BiCrO6Ti in P42nm, No. 102 by r²SCAN + SOC -> magnetocrystalline anisotropy constant -0.11 MJ/m³, E_MAE -0.068 meV per magnetic atom
Cu2GeMnS2Te2 in Fmm2, No. 42 by r²SCAN + SOC -> magnetocrystalline anisotropy constant 0.015 MJ/m³, E_MAE 0.018 meV per magnetic atom
OSe2SrV in C2/m, No. 12 by r²SCAN + SOC -> magnetocrystalline anisotropy constant 0.11 MJ/m³, E_MAE 0.065 meV per magnetic atom
NbNi14W in P4/mmm, No. 123 by r²SCAN + SOC -> magnetocrystalline anisotropy constant -0.27 MJ/m³, E_MAE -0.074 meV per magnetic atom
Cl9Rb3V2 in P63/mmc, No. 194 by r²SCAN + SOC -> magnetocrystalline anisotropy constant -0.14 MJ/m³, E_MAE -0.16 meV per magnetic atom
CoGaY2 in P4/mmm, No. 123 by r²SCAN + SOC -> magnetocrystalline anisotropy constant -0.11 MJ/m³, E_MAE -0.057 meV per magnetic atom
B4CoMn3 in Pm, No. 6 by r²SCAN + SOC -> magnetocrystalline anisotropy constant 0.088 MJ/m³, E_MAE 0.0090 meV per magnetic atom, anisotropy field 0.18 T, magnetic hardness parameter κ 0.28, theoretical limit of the magnetic energy product (BH)_max 149 kJ/m³
Al2CoCuPt2Ti2 in P-4m2, No. 115 by r²SCAN + SOC -> magnetocrystalline anisotropy constant 0.19 MJ/m³, E_MAE 0.13 meV per magnetic atom
CeZrMoO6 in P42nm by r²SCAN + SOC -> magnetocrystalline anisotropy constant 0.45 MJ/m³, E_MAE 0.34 meV per magnetic atom
AuCo8Zr3 in P3m1, No. 156 by r²SCAN + SOC -> magnetocrystalline anisotropy constant 1.03 MJ/m³, E_MAE 0.13 meV per magnetic atom, anisotropy field 3.5 T, magnetic hardness parameter κ 1.55, theoretical limit of the magnetic energy product (BH)_max 107 kJ/m³
HfNi10Sc in Pmmm, No. 47 by r²SCAN + SOC -> magnetocrystalline anisotropy constant 0.22 MJ/m³, E_MAE 0.021 meV per magnetic atom, anisotropy field 2.1 T, magnetic hardness parameter κ 2.02, theoretical limit of the magnetic energy product (BH)_max 14 kJ/m³
Co8Sc3Ti in R3m, No. 160 by r²SCAN + SOC -> magnetocrystalline anisotropy constant -0.090 MJ/m³, E_MAE -0.010 meV per magnetic atom